Ga2RhLi (No. 225), Fe substitutional on Rh, substitution level 1/8 by r2SCAN+rVV10 → energy of substitution 1.73 eV
Pt3SnS4Se4 (No. 156), neutral S-on-Pt antisite (site 2 of 3), 48-atom supercell, elemental reference states by LDA (remark: doubtful: it includes the strain energy of another functional's geometry) → formation energy E_f 1.59 eV
CoLaSb2(100) slab (No. 129), 10.9 Å slab by PBEsol → surface formation energy 0.95 J m⁻²
Ta4SrO11 (No. 182), C substitutional on O (site 3 of 3), substitution level 1/22 by r2SCAN+D3(BJ)-ATM → energy of substitution 8.63 eV
vacancy-ordered double perovskite HfRb2Cl6 (No. 225), Ta substitutional on Hf, substitution level 1/4 by MACE-MPA-0 (machine-learned potential) → energy of substitution 3.05 eV
TiSe(11-20) slab (No. 187), 10.1 Å slab by HSE06 → DOS near E_F (about ±0.2 eV) 0.214 states/eV per atom
calcite-type FeBO3 (No. 167), neutral B-on-Fe antisite, 40-atom supercell, elemental reference states by r2SCAN+rVV10 (remark: doubtful: it includes the strain energy of another functional's geometry) → formation energy E_f 0.75 eV
Pd12Hf3Mg (No. 123), neutral Hf vacancy (site 2 of 2), 32 atoms per supercell by OFR2 (remark: doubtful) → DOS near E_F (about ±0.4 eV) 0.658 states/eV per atom
Cd4Se3Te (No. 6), neutral H in an interstitial position, 32 atoms per supercell by HSE06 → calculated largest energy gap near the Fermi level 1.196 eV, calculated energy separation between the highest filled and lowest empty states 0.000 eV
delafossite AlCuO2 (No. 166), Be substitutional on Al, substitution level 1/7 by r²SCAN → energy of substitution 2.94 eV
Mo3WTa2N4 (No. 99) by MACE-MPA-0 (machine-learned potential) → G_H 90.88 GPa, Young's modulus E in the Hill approximation 248.5 GPa, elastic constant C11 539.9 GPa, elastic constant C12 363.4 GPa, elastic constant C13 215.2 GPa, elastic constant C33 325.9 GPa
Sc2SeS (P63/mmc), Cl substituting for Se, 1 in 8 by r²SCAN → a-axis length 3.720 Å, c-axis lattice parameter 12.61 Å, mean distance between the dopant and its 6 nearest neighbours 2.867 Å, change in average atomic volume -0.122 %